Calculated properties

crystal	space group	system	method	remark	result
the reaction CH2CHC(O)CHCCHC* + O* → CHCHC(O)CHCCHC* + OH* on Ni(111)	-	-	RPBE//rev-vdW-DF2	not checked against measurements	surface reaction energy ΔE, each adsorbate in its own cell 0.34 eV
oxygen vacancy (V_O) in the vicinity of the SiO₂/Si(001) interface	-	5.9 Å into the amorphous SiO2 from interface 1, total charge 0, reaction: Si-Si + HF → Si-F + H-Si	RPBE	one path at one site in one model; not checked against measurements	initial-state energy on the reaction path, measured from the bare neutral site and isolated HF 1.41 eV; ΔETS vs. neutral site + HF(g) 2.01 eV; formation energy of the final state from the neutral site and gas-phase HF -0.32 eV
SiH4 adsorbed on a free monolayer of WSe2	-	coverage 0.66 per nm², intact	ωB97M-V//r2SCAN+rVV10	not checked against measurements	Ead (negative values indicate attraction to the surface) -0.23 eV
the reaction MoO((CH3)3CN)* → MoO* + (CH3)3CN* on Mo(110)	-	-	optB88-vdW//rev-vdW-DF2	this method puts whole depositions too far uphill; a ligand is bound by another atom than usual	surface reaction energy ΔE, each adsorbate in its own cell 0.21 eV
In-Zn-O in the amorphous phase (In:Zn at. ratio 1:3)	-	O atom (neighbours Zn at 1.97 Å (which has 4 O), Zn at 1.99 Å (4 O), Zn at 1.99 Å (4 O), In at 2.16 Å (5 O)), defect-free, quenched sample 1, 1 eV broadening, energy scale calibrated to ZnO's measured peak	r2SCAN with a full core hole	not checked against measurements; a learned potential made the glass	σ_peak (O K-edge absorption, 1st of 5 peaks) 0.94 Mb; σ_abs at O K-edge peak 2 of 5 1.18 Mb; peak absorption cross section σ_peak at the oxygen K edge (3rd peak out of 5) 0.65 Mb; peak absorption cross section σ_peak at the oxygen K edge (4th peak out of 5) 0.53 Mb; peak absorption cross section σ_peak at the oxygen K edge (5th peak out of 5) 0.37 Mb
IGZO	P2/m	Si_Ga–V_Ga complex, Ga and Zn ordered in rows, charge -1, spin 1/2, about C1 symmetry, nucleus: Zn with 4 O at 1.91 to 2.01 Å, 2.27 Å from the atom with the most spin	DD-PBE0 on HSE06 geometries	this charge is never the stable one	eQV_zz/h (⁶⁷Zn) -15.0 MHz; spin-up minus spin-down electron count in the atom's Voronoi cell 0.017 electrons
metal–insulator–metal stack of a-SiO₂ between TiN(001) electrodes, with 1.7 more O atoms per nm²	-	interface 2	HSE	one small model of the interface; this method failed its lab check	n-type Schottky barrier height (metal Fermi level to oxide CBM) 2.77 eV
SiF₄ on the Si-terminated (10-12) surface of TaSi₂	-	-	r2SCAN+rVV10//rev-vdW-DF2	the same calculation in rev-vdW-DF2 missed its lab check on binding energies	harmonic free energy of adsorption at 10 Pa and 200 °C 0.81 eV; harmonic free energy of adsorption at 10 Pa and 300 °C 1.01 eV; harmonic free energy of adsorption at 10 Pa and 400 °C 1.22 eV
Al(C₂H₅)₃(ads) → Al(C₂H₅)₂(ads) + C₂H₅(ads) on RuAl(100) with Al termination	-	-	optB88-vdW//rev-vdW-DF2	this method puts whole depositions too far uphill	surface reaction energy ΔE, each adsorbate in its own cell 0.25 eV
polar dissociation of an isolated Ir(O₂CH)₃ molecule to Ir(O₂CH)₂⁺ and O₂CH⁻ by electron impact	-	-	r2SCAN-D4//ωB97X-D3(BJ)	not checked against measurements	0 K thermochemical threshold energy 8.57 eV
beta-tungsten monoboride	Cmcm	-	r2SCAN + SOC + Boltzmann transport	the same calculation in r2SCAN missed its lab check	phonon-limited electrical resistivity along a at 295 K 18.6 micro-ohm cm; ρph along the b axis at 295 K 13.5 micro-ohm cm; phonon-limited electrical resistivity along c at 295 K 12.3 micro-ohm cm; orientationally averaged phonon-limited resistivity at 295 K 14.3 micro-ohm cm
gaseous MoOCl(OH)⁻	-	doublet, anion of: chloro(hydroxo)oxomolybdenum	ωB97X-D3(BJ)	-	Hirshfeld spin population on the Cl atom 0.06; Hirshfeld Nα − Nβ for the hydroxo ligand 0.04
quartz (silica)	P3₂21	B_Si–Cuᵢ complex, charge +1, spin 1/2, about C1 symmetry, nucleus: B with 4 O at 1.39 to 1.59 Å and 1 Cu at 2.53 Å, part of the defect, 2.53 Å from the atom with the most spin	PBEsol on HSE06 geometries	-	isotropic ¹¹B hyperfine coupling constant -3.42 MHz; dipolar hyperfine coupling T of ¹¹B (A∥ = a_iso + 2T) 1.06 MHz; ¹¹B nuclear quadrupole coupling eQV_zz/h -1.59 MHz; spin-up minus spin-down electron count in the atom's Voronoi cell -0.002 electrons
bare TiN(100)	-	surface Ti atom (bonded to 5 N, and to As of the adsorbate; 0.1 Å below the adsorbate-free surface's top heavy atom) beside intact adsorbed AsH3, coverage 0.86 per nm²	PBEsol ΔSCF on r2SCAN+rVV10 geometries	its lab check passed, but had no case like this	ΔEB(Ti 2p3/2) relative to the substrate line 0.01 eV
gaseous IrHCl2	-	name: dichlorohydridoiridium	r2SCAN-D4//ωB97X-D3(BJ)	the singlet is spin-contaminated, so the true gap is probably about twice this	electronic energy of the singlet state with respect to the triplet state 0.22 eV
Al₃Ti thermal ALD (TiF₄/purge/Al(CH₃CH(CH₂)CH₃)3/purge) on Al-terminated Al₃Ti(110)	-	doses: 10 Pa for 2 s then 100 Pa for 10 s, with 5 s purges	a mean-field microkinetic model on r2SCAN+rVV10//rev-vdW-DF2 (worse than guessing on published processes)	this model missed its lab check; the cycles deposit an excess of the co-reactant's metal, off the film's composition; the amount may depend on the film's assumed reach; the co-reactant alone keeps depositing its own metal	net Al gain per ALD cycle at a substrate temperature of 300 °C 6200 atoms/nm²; net Ti gain per ALD cycle at a substrate temperature of 300 °C 6.9 atoms/nm²
gas-phase dissociative electron attachment e⁻ + NiF(dmamp) → NiF⁻ + dmamp	-	dmamp: 1-dimethylamino-2-methyl-2-propoxo	PBE0-D3(BJ)//ωB97X-D3(BJ)	not checked against measurements; a ground state's spin is unsure	0 K thermochemical threshold energy 3.02 eV
gaseous SiH2(SH)⁺	-	singlet, cation of: dihydrido(sulfanyl)silicon	ωB97X-D3(BJ)	-	Hirshfeld charge q(Si) 0.68 e; Hirshfeld net atomic charge of each hydrogen atom bonded only to the central silicon atom 0.02 e; hydrosulphide ligand charge (Hirshfeld) 0.27 e
reaction SiH2N(CH3)2* → N(CH3)2* + SiH2* on Si/Ti-terminated C54-TiSi2(131) (axes a < b < c)	-	-	r2SCAN+rVV10//rev-vdW-DF2	not checked against measurements	surface reaction energy ΔE, each adsorbate in its own cell 0.09 eV
the gas-phase reaction HfCl3(NEt2) → HfCl3(NHEt) + C2H4	-	-	r2SCAN-D4//PBE0-D3(BJ)	not checked against measurements	enthalpy of activation at 298 K (one step) 306.6 kJ mol⁻¹
tetragonal (P4mm) BaTiO₃(001) sandwiched between short-circuited V(001) electrodes	-	16 cation planes thick, ending in TiO2 below and BaO above, bcc V strained to fit the film, abrupt single-domain model	r2SCAN+rVV10	not checked against measurements	minimum principal strain of the electrode matched to the film (tensile positive) -5.9 %; upper principal value of the electrode's lattice-mismatch strain when fitted to the film (positive if stretched) -5.9 %
InP(110) + 2.7 H/nm² (adsorbed on the bare surface)	-	removal of one surface atom as InH3(g), 1.47 nm² cell	RPBE//r2SCAN+rVV10	not checked against measurements; an upper bound	removal energy at the easiest site found, with any ligands taken from the surface 2.69 eV
OH-terminated amorphous HfO₂ (6.7 OH nm⁻²)	-	reaction O-H* + Hf(NMe2)4 → O-Hf(NMe2)3* + HNMe2 (Hf(NMe2)4 = tetrakis(dimethylamido)hafnium) at a full inhibitor layer of ethanethiol (bound by EtSH + OH* → C2H5S* + H2O; 3.3 per nm²), 1.19 nm² cell	rev-vdW-DF2//r2SCAN+rVV10	not checked against measurements; one patch of a glass that a learned potential made	energy change of reaction from isolated reactants to adsorbed products -0.53 eV; ΔE_rxn (separated reactants → separated products) -0.81 eV
OH on bare La₂O₃(0001) in its hexagonal polymorph	-	coverage 0.83 per nm², intact	HSE06-D3//r2SCAN+rVV10	not checked against measurements	Ead (negative values indicate attraction to the surface) -1.38 eV
the gas-phase reaction Al(CH3CH(CH2)CH3)2(iPr-amd) → AlH(CH3CH(CH2)CH3)(iPr-amd) + CH3C(CH2)CH3	-	iPr-amd: N,N'-diisopropylacetamidinate	PBE0-D3(BJ)	the same calculation in ωB97M-V missed its lab check	enthalpy change for the reaction at 298 K 114.6 kJ mol⁻¹; entropy change on reaction at a temperature of 298 K and a pressure of 1 bar 187 J/(mol K)
isolated neutral Mo–W atom pair	-	lowest electronic state found, relative to the separate atoms	scalar-relativistic ωB97M-V	not checked against measurements	interaction potential at an internuclear distance of 0.35 Å 10392.3 eV; interaction potential at an internuclear distance of 0.4 Å 7121.1 eV; interaction potential at an internuclear distance of 0.45 Å 4979.1 eV; interaction potential at an internuclear distance of 0.5 Å 3501.6 eV; interaction potential at an internuclear distance of 0.6 Å 1850.9 eV; interaction potential at an internuclear distance of 0.7 Å 1054.1 eV
silicon	Fd-3m	primary knock-on silicon atom, bonded to 4 Si, 144-atom cell at 0 K, kicked about 3° off [221], 19° from pointing at a bonded neighbour, on a line that passes 0.8 Å from the Si atom 2.2 Å ahead	r2SCAN molecular dynamics	not checked against measurements; may be too low, as the damage wasn't relaxed; from the kinematics of one head-on collision with a free atom	threshold H ion energy for any lasting displacement damage 112 eV; threshold He ion energy for any lasting displacement damage 34.3 eV; threshold B ion energy for any lasting displacement damage 18.7 eV; threshold F ion energy for any lasting displacement damage 15.6 eV; threshold Ar ion energy for any lasting displacement damage 15.5 eV; threshold As ion energy for any lasting displacement damage 18.9 eV
CH₃F/β-Si₃N₄(0001) with 6.0 NH₂ and 6.0 NH per nm²	-	coverage 0.67 per nm², intact	HSE06-D3//r2SCAN+rVV10	not checked against measurements	Ead (negative values indicate attraction to the surface) -0.25 eV
H₂SO₄-assisted hydrolysis of the Si–N bond in the silicon nitride cluster model Si(OH)₃-NH₂ in aqueous solution	-	3 further explicit waters, etchant at 1 mol/L, its parts already together, associative path	LC-ωPBE-D3(BJ)/SMD//B3LYP-D4	this method missed its lab check; ωB97M-V's Si-N barriers are far below those from measured etch rates	free energy of activation ΔG_act (25 °C, max. rise from reactants or any prior minimum, even off-path) 34.0 kJ mol⁻¹; log10(k_Eyring/s⁻¹) per bond at 25 °C with 1 mol/L pre-associated etchant 6.8
otherwise H-covered Ge(110)	-	reaction SiHCl3(g) → SiCl3* + H* (dissociative adsorption) at two bonded surface atoms (bare Ge and bare Ge), 1.36 nm² cell	RPBE//r2SCAN+rVV10	not checked against measurements	ΔE_ads before reaction (negative if bound) 0.30 eV; reaction energy relative to the separated reactants -0.45 eV
amorphous 1:3:6 indium-gallium-zinc oxide	-	O atom (bonded to 2 Ga and 1 Zn; 3.93 Å from the defect) at an O vacancy holding one H (charge +1; as H on metal; the missing O was bonded to 1 Ga and 3 Zn; nearest metals Ga at 1.7 Å, Zn at 2.1 Å, Zn at 2.4 Å, Zn at 2.8 Å and Zn at 3.3 Å)	r²SCAN	not checked against measurements; a learned potential made the glass; without the cell's charged background, about 0.2 eV higher per unit of positive charge; with the core hole its sign may differ	O 1s XPS binding energy shift (initial-state approximation) referenced to the mean of all O sites in the defect-free film -0.29 eV; O 1s binding energy shift without final-state effects, relative to the same atom in the absence of the defect -0.02 eV
wurtzite aluminum nitride	P6₃mc	V_N–Hᵢ complex, charge -2	r²SCAN	such values missed their lab check, which had only other elements	initial-state chemical shift of the Al 2p binding energy with respect to the defect-free host, averaged over 2 atoms located 1.4 Å from the center of the defect -0.93 eV; initial-state ΔEB(Al 2p), defective minus perfect crystal, for a single atom 2.5 Å from the defect centre (lower signed value of 2 site types there) -1.32 eV; initial-state ΔEB(Al 2p) w.r.t. perfect crystal (one atom at r = 2.5 Å from defect center, higher-valued of 2 site types at this r) -1.19 eV; Al 2p XPS binding energy shift from the pristine host (initial-state approximation, one atom 2.6 Å away from the defect center) -0.97 eV; Al 2p XPS binding energy shift from the pristine host (initial-state approximation, one atom 2.7 Å away from the defect center) -0.90 eV; initial-state ΔEB(Al 2p), defective minus perfect crystal, for a single atom 3.5 Å from the defect centre (lower signed value of 2 site types there) -0.94 eV